Calculated properties

Crystal	Space group	Method	Result	observed
3R-MoS2	-	r2SCAN+rVV10	shear modulus μ 39 GPa; modulus of elasticity 96 GPa	MoS2 (phase not stated): Young's modulus = 270 GPa (single and few-layer)
intermetallic Mg2Pt3Sn2	R3m, No. 160	r2SCAN meta-GGA	atomic volume 18.5 A^3/atom	-